Crystal & Symmetry & Theory & Remark & Energy of formation [eV/atom] \\
\hline
Cr₅W₄ & No. 164 & r²SCAN & - & 0.21 \\
Nb₈CuNi₃Al₁₂ & No. 166 & PET-OMat-S (machine-learned potential) & - & -0.48 \\
Ga₂PAs & No. 166 & GGA-PBEsol & - & -0.21 \\
NbZnGa & No. 194 & DFT-LDA & doubtful: it includes the strain energy of another functional's geometry & -0.15 \\
Mg₂Zr₂PdAuIn₂ & No. 115 & GGA-PBEsol & - & -0.41 \\
LaNi2N4 & I41/a & vdW-DF & doubtful: it includes the strain energy of another functional's geometry & 0.10 \\
BeZnSe₂ & No. 26 & DFT-LDA & doubtful: it includes the strain energy of another functional's geometry & -0.71 \\
Au₂CdGeTe₄ & No. 121 & GAM & - & -0.12 \\
Cs₂LiLuI₆ & No. 225 & GGA-PBEsol & - & -1.61 \\
Pd₆In & No. 148 & HSE & - & -0.25 \\
MnAl₂ & No. 123 & SCAN & doubtful: it includes the strain energy of another functional's geometry & -0.21 \\
Na9AsTe3 & Pm-3m & r²SCAN & - & -0.92 \\
TaRhAuZn & I-4m2 & BEEF-vdW & - & -0.16 \\
CsNa₂VSe₄ & No. 121 & GGA-PBEsol & - & -0.91 \\
KZnSbBr2Cl4 & C2 & PET-OMat-S (machine-learned potential) & - & -1.28 \\
HfAgGe2 & P4/nmm & HSE & - & -0.31 \\
Cd₆HgSe₇ & No. 160 & HSE & doubtful: it includes the strain energy of another functional's geometry & -0.69 \\
Pb3BeSSe3 & Cm & r²SCAN & - & -0.63 \\
Ti₂Nb₂MoNi & No. 99 & r²SCAN & - & -0.11 \\
EuZnSbF & No. 129 & r²SCAN & doubtful: it includes the strain energy of another functional's geometry & -1.92 \\
Cd₂AlIn₃Se₈ & No. 166 & PBEsol+D3(BJ) & doubtful: it includes the strain energy of another functional's geometry & -0.53 \\
MgCd₂ZnS₄ & No. 111 & r²SCAN & - & -1.07 \\
InAsSSe₂ & No. 156 & GGA-PBEsol & doubtful: it includes the strain energy of another functional's geometry & -0.32 \\
Mo₂SSe₃ & No. 2 & rev-vdW-DF2 & - & -0.65 \\